Calculated properties

| compound | space group | theory | remark | DOS near EF (about ±0.2 eV) [states/eV per atom] | spin polarization near the Fermi level [%] | maximum local spin moment [μB] |
|---|---|---|---|---|---|---|
| TlErTe2 (thallium erbium telluride) | R-3m | HISS | not the ground state; doubtful: the run may have ended in a false, metastable or unconverged electronic or spin state | 1.010 | -73.65 | 2.449 |